Within HSE06, a sulfur substitutional on oxygen (S_{O}) (2-fold site) in VCdNaO4 in Cmcm, no. 63 (1 out of 16) is found to have a calculated widest gap near the Fermi level of 4.146 eV and a calculated gap between filled and empty levels of 4.146 eV.

IrPdV14 in Pm-3m, no. 221 was studied in MACE-MPA-0 (machine-learned potential), where its formation energy equals -0.2 eV per atom.

Te substituting for Br in Tl2O2ClBr in Pmm2 (1 in 4) was studied in rVV10, where its net spin moment of the cell equals 1.002 μB and its largest spin moment on one atom equals 0.559 μB.

A neutral vacant phosphorus site (Va_{P}) in NiMoSrP2 in I-4m2, no. 119 (25-atom supercell, referenced to the pure elements) was studied in r2SCAN, where its formation energy equals 3.9 eV.

RuMnLuSi2 in I-4m2, no. 119 was studied in PBEsol, where its transverse speed of sound in a polycrystal equals 3.080 km/s and its elastic Debye temperature equals 411.2 K.

Within HSE06, the (11-20) surface of Cs2PbF6 in P-3m1 (12.8 Å film) is found to have an ionization potential of 9.4 eV.

Within PBEsol, Ir substituting for Hf in Co2HfSi2 in I4/mmm (11.1% Ir) is found to have a density of states within about 0.4 eV of the Fermi level of 0.554 states/eV per atom.

A neutral O vacancy (next to 1 Co and 2 Rh) in IrRh2CoO8 in Cmmm (24-atom cell, from the pure elements) was studied in LDA (remark: doubtful: it includes the strain energy of another functional's geometry), where its formation energy equals 3.2 eV.

Within BEEF-vdW, NbPtSi in Pnma is found to have a calculated band gap of 0.0 eV.

The (1 0 0) surface of Cu2RbI3 in Pnma, no. 62 (d_slab = 13.9 Å) was studied in SCAN+rVV10, where its electron affinity equals 2.1 eV.

Within HSE06, a neutral sulfur-on-selenium antisite defect (S_{Se}) (site 2 of 3) in Zn4SSe3 in Cm, no. 8 (supercell of 32 atoms) is found to have a calculated widest gap near the Fermi level of 2.487 eV and a calculated gap between filled and empty levels of 2.487 eV.

Within r2SCAN, H substituting for O in ceria (CeO2) in Fm-3m (1 in 32) is found to have a net spin moment of the cell of 1 μB and a largest spin moment on one atom of 0.081 μB.

AuAgLa2Si2 in C2/m, no. 12 was studied in r2SCAN, where its elastic Debye temperature equals 281.6 K.

Within r²SCAN+D3(BJ)-ATM, a neutral niobium-on-zirconium antisite defect (Nb_{Zr}) in NbZr2Si2 in P4/mbm, no. 127 (30-atom supercell, referenced to the pure elements) is found to have a formation energy of 0.5 eV.

Within r²SCAN+SOC, the (010) surface of Ti2HfMoC4 in C2/m (6.2 Å film) is found to have a density of states within about 0.2 eV of the Fermi level of 0.343 states/eV per atom.

The (1 0 0) surface of NiRb2Cl5 in I4mm, no. 107 (d_slab = 17.6 Å) was studied in r2SCAN, where its largest spin moment on one atom equals 0.867 μB.

In2CuAsS2 in I-4m2, no. 119 was studied in HSE06, where its calculated smallest direct gap equals 0.635 eV.

A neutral vacant zinc site (Va_{Zn}) (site 2 of 2) in Zn2Hg2MgTe5 in Cm, no. 8 (30-atom supercell, referenced to the pure elements) was studied in r2SCAN, where its formation energy equals 2.3 eV.

Within r2SCAN, the (11-20) surface of NiAs-type barium oxide in P6_3/mmc, no. 194 (d_slab = 7.5 Å) is found to have a surface energy of 0.6 J/m².

stannite CdCu2SiTe4 in I-42m, no. 121 was studied in HSE06, where its calculated widest gap near the Fermi level equals 1.278 eV and its calculated gap between filled and empty levels equals 1.278 eV.

A neutral vacant phosphorus site (Va_{P}) (site 1 of 3) in In8P3As5 in R3m, no. 160 (supercell of 48 atoms) was studied in r²SCAN+D4 (remark: doubtful), where its net spin moment of the cell equals 0.346 μB and its largest spin moment on one atom equals 0.036 μB.

The (11-20) surface of HgP2 in P6_3/mmc, no. 194 (d_slab = 8.2 Å) was studied in HSE06 (remark: doubtful: this k-mesh is coarse for a metal), where its work function equals 4.5 eV.

Within r2SCAN, RuScK2O6 in Fm-3m, no. 225 is found to have a density of states within about 0.4 eV of the Fermi level of 0.397 states/eV per atom.

A neutral Ni vacancy (site 1 of 3) in Y2Ni4GeAs3 in P-4m2 (30-atom cell, from the pure elements) was studied in PBEsol, where its formation energy equals 0.8 eV.

The (010) surface of SrSiO3 in Pna21 (16.9 Å film) was studied in LDA, where its ionization potential equals 5.4 eV.

Within r2SCAN, the (1 0 0) surface of TiHf4N5 in I4/m, no. 87 (d_slab = 7.0 Å) is found to have a surface energy of 2.1 J/m².

A neutral vacant tin site (Va_{Sn}) in SnMgC2O6 in R-3, no. 148 (40-atom supercell, referenced to the pure elements) was studied in AM05 (remark: doubtful: it includes the strain energy of another functional's geometry), where its formation energy equals 2.2 eV.

The (11-20) surface of Nb2Zr2C3 in R-3m, no. 166 (d_slab = 4.8 Å) was studied in HSE06 (remark: doubtful: it includes the strain energy of another functional's geometry), where its surface energy equals 2.9 J/m².

Within PET-OMat-S (machine-learned potential), ZnIrLa in P-6m2, no. 187 (remark: without LO-TO splitting) is found to have a highest zone-center phonon frequency of 215 cm⁻¹.

Within r2SCAN, a neutral In vacancy in Ca5In2 in C2/c (28-atom cell) is found to have a mean outward shift of the defect site's first shell of neighbours of 0.079 Å and a largest shift of a host atom of 0.352 Å.

Within WC, the (1 0 1) surface of Mo9W in P4/mmm, no. 123 (d_slab = 9.2 Å) (remark: doubtful) is found to have a density of states within about 0.2 eV of the Fermi level of 0.801 states/eV per atom.

Within r2SCAN, a neutral vacant rhodium site (Va_{Rh}) (next to 4 Mg, 6 Rh and 4 Ti) in Rh3Ti2Mg in P4/mmm, no. 123 (24-atom supercell, referenced to the pure elements) is found to have a formation energy of 2.4 eV.